## a free-standing (101) film of 6 cation layers cut from tetragonal (P42/nmc) Hf0.5Zr0.5O2, indexed on a 3.6 × 3.6 × 5.2 Å cell, Hf and Zr in alternate planes, 1×2 cell, bare, doped with 2 Y for Hf and 1 O vacancy per 90 Å² cell, dopants in the outermost cation layer at the face with the lower vacuum level before doping
PBEsol on r2SCAN+rVV10 geometries results
remark: not checked against measurements; the doped film is only metastable
energy to dissolve bixbyite Y2O3 in the host and precipitate monoclinic HfO2: -0.933 eV per Y
change with doping in E_vac(high) − E_vac(low), with high and low denoting the faces as ranked before doping: 0.36 eV